a free-standing (-111) film of 6 cation layers cut from monoclinic (P21/c) HfO2, with 2 H2O taken up on each face, doped with 1 La for Hf and 1 interstitial H per 44 Å² cell, dopants in the middle layers | r2SCAN+rVV10 (remark: not checked against measurements) | E_sol (from H2O and hexagonal La2O3, releasing m-HfO2) 0.978 eV per La